Bi₂SSeTe [R3m], 2D sheet, 1-layer slab by PBE+D3(BJ) → mean distance to the nearest neighbour 2.894 Å, height between the outermost atoms 7.198 Å, lattice constant a 4.166 Å